Computed values

RhAl (CsCl prototype), Σ3 (112)[1-10] symmetric tilt grain boundary, Rh on Al site, substituting on the most open Al site, one antisite atom per 0.87 nm² by r²SCAN (remark: not checked against measurements) => impurity segregation energy with respect to a substitutional lattice site in bulk RhAl (negative if bound) 0.29 eV
initially bare Si0.5Ge0.5(100), with buckled dimers (p(2×2)), after adsorbing 6.5 HF per nm², removal of one surface atom as SiF3(g), 1.23 nm² cell by RPBE//r2SCAN+rVV10 (remark: not checked against measurements; a rebuilt layer, which a real surface needn't reach; an upper bound; one random arrangement of the alloy) => lowest removal energy found among the sites, with any ligands supplied by the surface 1.92 eV
amorphous Al2O3 surface with an OH density of 7.2 nm⁻², reaction [C2F3O2]* + Mo(CO)6 → [C2F3O2]Mo(CO)5* + CO at a full inhibitor layer of CF3COOH (bound by CF3COOH + OH* → C2O2F3* + H2O; 3.6 per nm²), simulation cell cross-section 1.11 nm² by r2SCAN+rVV10 (remark: not checked against measurements; one patch of a glass that a learned potential made; the separated products may be too high; the slab has a lower form) => overall reaction energy, separated reactants to separated products 0.67 eV
Sc-terminated ScSi(010) slab with Mo substituted at one Sc site 2.6 Å below the surface, axes c < a < b by RPBE on rescaled rev-vdW-DF2 geometries (remark: the same calculation in rev-vdW-DF2 missed its lab check on pure metals; run without spin, though it may be magnetic; reference state: run without spin, though it may be magnetic) => impurity segregation energy, E(this site) − E(same site type 4.8 Å deep) 0.16 eV
Al(C2H5)2(acac) on CoAl(110) terminated by both Al and Co, acac: acetylacetonate by rev-vdW-DF2 (remark: the program warned about an electronic state) => d(C–H) in the adsorbate 1.16 angstrom, d(Al–O) in the adsorbate 1.86 angstrom, d_max(C-O) within the adsorbate 1.47 angstrom
gas-phase reaction ZrBr4 + H2S → ZrBr3(SH) + HBr by ωB97M-V//PBE0-D3(BJ) (remark: not checked against measurements; the barrier from the reactants' complex may be much higher) => H_TS − ΣH(separated reactants) at 298 K, one step 68.0 kJ mol⁻¹, single-step activation free energy from separated reactants at 298 K and 1 bar 107 kJ mol⁻¹, single-step activation free energy from separated reactants at 500 K and 1 bar 134 kJ mol⁻¹, single-step activation free energy from separated reactants at 700 K and 1 bar 161 kJ mol⁻¹
a-Al2O3/1L-MoS2 heterostructure, mean line of the regular Mo atoms inside the monolayer MoS2 in a stack by PBEsol on HSE06+D3(BJ) geometries (remark: one small model of the interface) => site-to-site standard deviation of the initial-state Mo 3d binding energy shift 0.02 eV
bare RuAl(110) surface, surface Ru atom (bonded to 6 Al and 4 Ru, and to N and Sn of the adsorbate; 0.2 Å above the adsorbate-free surface's top heavy atom; one of 2 alike) beside intact adsorbed Sn(NMe2)4, coverage 1.00 × 10¹⁴ cm⁻² by PBEsol ΔSCF on r2SCAN+rVV10 geometries (remark: its lab check passed, but had no case like this; partly dissociated, with a bond stretched by over 18%; at best metastable, as a reacted form is lower) => ΔE_B(Ru 3d5/2) relative to the substrate line 0.43 eV
nickel silicide NiSi [No. 62], germanium atoms randomly occupying silicon lattice sites, concentration 24% on the silicon sublattice, 12.0 per 100 sites overall, frozen ions, orientationally averaged by r2SCAN + Kubo-Greenwood on PBEsol geometries (remark: not checked against measurements; the extrapolation to zero broadening is over 20% unsure; may be somewhat high, as the method gives the perfect crystal a resistivity too) => residual electrical resistivity 4.9 μΩ cm, ratio of residual resistivity ρ_0 to defect content 0.41 μΩ cm per % of sites
Cl-terminated Si(111), reaction H2(g) + Cl* → H* + HCl(g) (exchange with a surface group; the two bonds swap partners) at a surface Si atom, periodic surface cell, 1.15 nm² by transition-state theory on HSE06-D3(BJ)//r2SCAN+rVV10 with a CCSD(T) cluster correction (remark: not checked against measurements; a higher saddle may lie on the way) => decadic logarithm of the rate per available site in 1/s, from the gas phase over the barrier, at 1 Torr and 400 °C -15.0, decadic logarithm of the rate per available site in 1/s, from the gas phase over the barrier, at 1 Torr and 600 °C -10.6, decadic logarithm of the rate per available site in 1/s, from the gas phase over the barrier, at 1 Torr and 800 °C -7.9, decadic logarithm of the rate per available site in 1/s, from the gas phase over the barrier, at 1 Torr and 1000 °C -6.0
OH⁻-induced splitting of GaCl2(H2O)-PH2 (GaP model cluster) at its Ga–P bond under aqueous conditions, 3 additional explicit water molecules, 1 M etchant, hydrolysis by ωB97M-V/SMD//B3LYP-D4 (remark: this method missed its lab check; the change with temperature is unreliable; the metal has fewer neighbors than in many solids, so may react far more easily than its film; the metal may hold too few waters; ωB97M-V's barriers on metals are below measured ones) => Gibbs energy of activation at 80 °C taken as the largest increase from the reactants or any preceding minimum 108.1 kJ mol⁻¹, log₁₀(k_TST/s⁻¹) per bond (80 °C, [etchant] = 1 M) -3.1
amorphous HfO2 surface with an OH density of 6.7 nm⁻², reaction O-H* + Hf(MeCp)2Me2 → O-Hf(MeCp)2Me* + CH4 (Hf(MeCp)2Me2 = dimethylbis(methylcyclopentadienyl)hafnium) at a full inhibitor layer of butanethiol (bound by BuSH + OH* → C4H9S* + H2O; 3.3 per nm²), simulation cell cross-section 1.19 nm² by optB88-vdW//r2SCAN+rVV10 (remark: not checked against measurements; a surface atom is drawn up, over an unknown barrier; an unconfirmed saddle; one patch of a glass that a learned potential made) => transition-state energy relative to the separated reactants 1.07 eV, activation energy from the adsorbed state 2.15 eV, E_TS(inhibited) − E_TS(uninhibited), each at its best site 1.65 eV
aqueous cleavage of the Si-H bond of Si(SiH3)(NH2)(OH)-H (a cluster model of silicon with nitrogen) by HF2⁻, 3 additional explicit H₂O, etchant at 1 mol L⁻¹, associative reaction path by r2SCAN-D4/SMD//B3LYP-D4 (remark: this method missed its lab check) => G_rel of the product complex (25 °C, reference: infinitely separated reactants) -109.0 kJ mol⁻¹
amorphous In-Ga-Zn oxide (In:Ga:Zn = 4:2:3), O atom (bonded to 3 In and 1 Zn at 2.02 to 2.20 Å), defect-free, quenched sample 1 by r²SCAN (remark: such values missed their lab check; a learned potential made the glass; the sign means little, as η is near 1) => nuclear quadrupole coupling constant C_Q of ¹⁷O 2.86 MHz, η (EFG) 0.97
initially bare Mo(110), then modified (added H: 4.8 per nm²), recoil ejection of Mo from the surface, kick along the outward normal to the Mo atom, which has 10 Mo-Mo and 2 Mo-H bonds to the surface and lies 1.10 Å below the highest atom, 0.84 nm² cell at 0 K, one trajectory after a recoil of 8.122 eV by r2SCAN molecular dynamics => net upward shift of the molybdenum atom 13.99 fs into the trajectory 0.55 angstrom, net upward shift of the molybdenum atom 27.19 fs into the trajectory 1.03 angstrom, net upward shift of the molybdenum atom 42.59 fs into the trajectory 1.53 angstrom, net upward shift of the molybdenum atom 60.19 fs into the trajectory 2.03 angstrom, net upward shift of the molybdenum atom 79.99 fs into the trajectory 2.50 angstrom, net upward shift of the molybdenum atom 106.39 fs into the trajectory 3.01 angstrom
organosilicate glass (SiCOH) with CH3/Si = 1 (Si22C22O33H66 model), one triplet O2 molecule, closest guest–host pair O···H at 2.51 Å, in one cell's bottleneck centred 1.83 Å from the nearest atom of the glass without the guest by r2SCAN+rVV10 (remark: the glass is a bond-switching model; the search can miss sites where the gas takes an electron or reacts; the top is approximate, as no saddle converged) => site-to-site jump distance across the barrier 4.7 angstrom, largest net atomic displacement in the glass network on barrier crossing 0.8 angstrom, activation energy for that single hop out of the shallower well (coarser computational settings) 0.09 eV, single-hop migration barrier from the deeper site (coarser settings) 0.23 eV